Calculated properties

In2Al2N3As in C2 was studied in HSE03, where its calculated E_g equals 0.7 eV.
TiNb₃Co₄Ni₂Al₂ in Cm was studied in SevenNet-l3i5 (machine-learned potential) (remark: doubtful: the cell and its end members may not have kept one structure), where its mixing enthalpy with respect to Cmmm Ti₂Co₂NiAl and Cmmm Nb₂Co₂NiAl equals 8.838 meV per atom.